formula, system, theory, remark, result
scission by HF(aq) with H₃PO₄(aq) of the Si–N bond in the Si(OH)₃-N(SiH₃)₂ cluster model of SiN_x, "3 additional explicit water molecules, 1 M preassociated etchant, alternative associative pathway, not the lowest path found", PBE0-D3(BJ)/SMD//B3LYP-D4, this method missed its lab check; ωB97M-V's Si-N barriers are far below those from measured etch rates, Gibbs free energy barrier at 25 °C (largest rise from the reactants or any preceding minimum) 65.8 kJ mol⁻¹
gas-phase ion-pair formation e⁻ + SeMe(SH) → Se(SH)⁻ + CH3⁺ + e⁻, -, CCSD(T)//ωB97X-D3(BJ), not checked against measurements, thermodynamic threshold energy at 0 K 10.21 eV